Crystal & System & Method & Remark & Migration energy E_m at ΔV/V_0 = -1.5% (hydrostatic) [eV] & Migration energy E_m at ΔV/V_0 = +1.5% (hydrostatic) [eV] & Migration energy at -2% biaxial strain in the (001) plane [eV] & Migration energy at +2% biaxial strain in the (001) plane [eV] & Lowest migration barrier over all orientations with uniaxial stress along [100] giving -1% strain [eV] & Lowest migration barrier over all orientations with uniaxial stress along [100] giving +1% strain [eV] \\
\hline
argutite (germania) & interstitial Be (Be_i) diffusion, path: the lowest for long-range travel along one line, charge +2 & r2SCAN meta-GGA & not checked against measurements & 0.659 & 0.627 & 0.745 & 0.517 & 0.644 & 0.618 \\
α-beryllium oxide & interstitial Cr (Cr_i) diffusion, path: the lowest for long-range travel within one plane, charge +3 & r2SCAN meta-GGA & a rival form or path lies close; the supercell may bias an open shell's anisotropy; not checked against measurements & 2.116 & 2.142 & 2.053 & 2.151 & 2.095 & 2.100 \\